{"formula": "Zr8Tc (001)", "sg": "#12", "xc": "r²SCAN", "work function [eV]": 3.52}
{"formula": "HfZrCu (110)", "sg": "#107", "xc": "r²SCAN", "work function [eV]": 3.90}